DFT results

## Nb3Mo5 (Im-3m)
r²SCAN results
magnetization M: 0.00 Bohr magnetons per atom

## R-3m CuGaO2(01-12) on F-43m CdS(110), fit 2
r2SCAN+rVV10 with HSE06 band edges results
valence-band edge of CuGaO2 above that of CdS: 0.926 eV
conduction-band edge of CuGaO2 above that of CdS: 1.26 eV

## P63/mmc C(0001) on R-3 Y6WO12(10-11)
r2SCAN+rVV10 with HSE06 band edges results
remark: this method failed a lab check: a barrier's change between two metals on one substrate
n-type Schottky barrier height: 1.93 eV
p-type Schottky barrier height: 2.49 eV

## orthorhombic Bi2TeO6(010) on top of orthorhombic Rb2PtS2(001)
r2SCAN+rVV10 results
interfacial work of separation: 0.669 J m-2
d_min (film–substrate): 2.82 Å
dipole potential step across the interface: 2.71 eV

## P-421c Pd4Se(001) on Fm-3m NaCl(100)
r2SCAN+rVV10 results
d_min (film–substrate): 2.54 Å
dipole potential step across the interface: 1.25 eV

## junction between β-(AlxGa1−x)2O3 (x = 0.75) and β-(AlxGa1−x)2O3 (x = 0.375), (001) orientation, at the in-plane lattice constant of β-Al1.5Ga0.5O3
a dielectric-dependent hybrid + spin-orbit coupling results
conduction-band edge of β-Al0.75Ga1.25O3 above that of β-Al1.5Ga0.5O3: -0.744 eV
calculated band gap of β-Al1.5Ga0.5O3: 7.04 eV
calculated band gap of β-Al0.75Ga1.25O3: 6.11 eV

## Ge(001) covered by Bi
r2SCAN with HSE06 band edges results
n-type Schottky barrier height: 0.475 eV
p-type Schottky barrier height: 0.177 eV

## Pm-3m ScAl3(110) on I4/mcm W5Si3(110)
r2SCAN+rVV10 results
interfacial work of separation: 3.34 J m-2
d_min (film–substrate): 2.44 Å
Φ(ScAl3) − Φ(W5Si3): -0.613 eV

## HP3-silicon(IV) sulfide
r²SCAN results
magnetization M: 0.00 Bohr magnetons per atom

## P213 PdGa(100) on Pca21 ZrO2(110), fit 2
r2SCAN+rVV10 results
remark: this method failed a lab check: work of separation
interfacial work of separation: 1.33 J m-2

## Pm-3m ScPt3(100) on Fd-3m CoCr2O4(100)
r2SCAN+rVV10 results
remark: this method failed a lab check: work of separation
interfacial work of separation: 2.74 J m-2

## junction between MgS1−xTex (x = 0.125) and ZnSe, (001) orientation, at the in-plane lattice constant of GaAs
HSE06 + spin-orbit coupling results
conduction-band edge of ZnSe above that of MgS0.875Te0.125: -0.494 eV
valence-band edge of MgS0.875Te0.125 above that of ZnSe: -0.588 eV
calculated band gap of MgS0.875Te0.125: 3.40 eV
calculated band gap of ZnSe: 2.32 eV

## two-layer TaOI2 slab
r2SCAN+rVV10 results
remark: this method failed a lab check: normal stiffness
out-of-plane interlayer stiffness: 39.5 GPa/nm

## rhombohedral BaTiO3(11-20)/trigonal Si3N4(10-10) heterojunction
r2SCAN+rVV10 with HSE06 band edges results
valence-band edge of BaTiO3 above that of Si3N4: -2.00 eV
conduction-band edge of BaTiO3 above that of Si3N4: -4.48 eV

## junction between Ge and Si0.75Ge0.125Sn0.125, (001) orientation, at the in-plane lattice constant of Ge
HSE06 + spin-orbit coupling results
conduction-band edge of Si0.75Ge0.125Sn0.125 above that of Ge: -0.384 eV
valence-band edge of Ge above that of Si0.75Ge0.125Sn0.125: 0.353 eV
calculated band gap of Ge: 0.716 eV
calculated band gap of Si0.75Ge0.125Sn0.125: 0.684 eV

## GaAs(001) covered by HfB2
r²SCAN results
interfacial energy σ: 1.66 J m-2

## TiZr4N5 (001) (I4/m)
r²SCAN results
surface energy: 1.52 J m-2

## orthorhombic GeS(001) on top of cubic SrZrO3(110)
r2SCAN+rVV10 results
interfacial work of separation: 0.560 J m-2
d_min (film–substrate): 1.83 Å
dipole potential step across the interface: 0.874 eV

## cubic CdF2(110)/cubic Si(110) heterojunction, coincidence cell 4
r2SCAN+rVV10 with HSE06 band edges results
valence-band edge of CdF2 above that of Si: -4.70 eV
conduction-band edge of CdF2 above that of Si: -0.589 eV
experimental value: the interface of Si with CdF2: conduction band offset 0.6 eV (Si's edge is the higher, film, across a thin CaF2 layer on Si(111), XPS)

## orthorhombic Cu2GeTe3(101) on top of monoclinic SrSiO3(10-1)
r2SCAN+rVV10 results
remark: this method failed a lab check: work of separation
interfacial work of separation: 0.581 J m-2

## P63mc CdSe(10-10) on P63/mmc BaAgP(10-10), fit 2
r2SCAN+rVV10 with HSE06 band edges results
valence-band edge of CdSe above that of BaAgP: -1.68 eV
conduction-band edge of CdSe above that of BaAgP: -0.957 eV

## hexagonal Ti2InN(0001) on top of cubic Ba3SnO(110)
r2SCAN+rVV10 results
interfacial work of separation: 1.07 J m-2
d_min (film–substrate): 3.37 Å
Φ(Ti2InN) − Φ(Ba3SnO): 3.15 eV

## F-43m AlSb(110) on P21/c As2Se3(010)
r2SCAN+rVV10 with HSE06 band edges results
valence-band edge of AlSb above that of As2Se3: 0.756 eV
conduction-band edge of AlSb above that of As2Se3: 0.345 eV

## a-Al2O3 with a Ni3Al overlayer
r2SCAN with HSE06 band edges results
remark: a learned potential made the glass; doubtful
p-type Schottky barrier height: 4.12 eV